First-principles data

According to r²SCAN, YTa2Ga4 (I4/mmm) has a mean interband ε2 from 800 to 2500 nm of 28. According to r²SCAN, Ti3GaCN (P-3m1) has a mean interband ε2 from 800 to 2500 nm of 37. At the r²SCAN level, Ti9Zn2Al (P4/mmm) shows a mean interband ε2 from 800 to 2500 nm of 50. According to r²SCAN, Hf2GeSb3 (P-4m2) has a mean interband ε2 from 800 to 2500 nm of 22. At the r²SCAN level, Eu4Ir (I41/amd, #141) shows a mean interband ε2 from 800 to 2500 nm of 30. According to r²SCAN, Sc6Ni5Al (Cmmm, #65) has a mean interband ε2 from 800 to 2500 nm of 21. According to r²SCAN, Hf4IrAu (P4/mmm, #123) has a mean interband ε2 from 800 to 2500 nm of 36. According to r²SCAN, Ni2TaSn (P63/mmc, #194) has a mean interband ε2 from 800 to 2500 nm of 20. According to r²SCAN, Y6MgS8 (Fm-3m, #225) has a mean interband ε2 from 800 to 2500 nm of 0.83. At the r²SCAN level, Pd8Sn2Sb (C2/m, #12) shows a mean interband ε2 from 800 to 2500 nm of 29. According to r²SCAN, BaCu2As4 (Fddd, #70) has a mean interband ε2 from 800 to 2500 nm of 13. According to r²SCAN, BaRh2Zn2 (I4/mmm, #139) has a mean interband ε2 from 800 to 2500 nm of 25. At the r²SCAN level, LaPtZn2 (Cmcm, #63) shows a mean interband ε2 from 800 to 2500 nm of 31. At the r²SCAN level, Ag2Au2Ge (C2/m, #12) shows a mean interband ε2 from 800 to 2500 nm of 51. According to r²SCAN, RhIrPd (P-3m1, #164) has a mean interband ε2 from 800 to 2500 nm of 96. According to r²SCAN, Sr2AgSn3 (Fmmm, #69) has a mean interband ε2 from 800 to 2500 nm of 16.